First-principles data

Sr2Au [Pnnm] / r²SCAN / computed band gap 0.00 eV
monoclinic SnTaO3(100) surface [C2, no. 5], d_slab = 7.7 Å / r²SCAN / E_vac − E_CBM 5.14 eV
RhPtPd4, (001) thin film, film thickness ~13 Å, plane indexed on the ordered lattice / HSE12s / average DOS within approximately ±0.2 eV of the Fermi level 1.086 states/eV per atom
rhombohedral Ti3Al2 [R-3m, no. 166], Hf-on-Ti substitution (Hf_Ti) (next to 7 Al and 7 Ti), 1 out of 21 / r²SCAN / average DOS within approximately ±0.4 eV of the Fermi level 0.633 states/eV per atom / spin polarization near E_F -9.55 % / net spin magnetisation per cell 10.13 μB / largest on-site spin moment 0.874 μB
triclinic Ti13Mo13Si2C24 [P1, no. 1], widely separated impurity pair / r2SCAN+SOC (remark: doubtful: it includes the strain energy of another functional's geometry) / defect pairing energy (negative when pairing is favourable) -1.486 eV
trigonal HfNi2As2 [P-3m1, no. 164], neutral As vacancy (V_As), 30-atom host supercell / OFR2 / average DOS within approximately ±0.4 eV of the Fermi level 0.647 states/eV per atom
YInSe3 [R3m] / r2SCAN+D3(BJ) / reciprocal of the direction-averaged inverse hole effective mass 0.554 m0
tetragonal TiAgZnIn(110) surface [P4mm, no. 99], d_slab = 4.2 Å / HSEsol / work function Φ 4.26 eV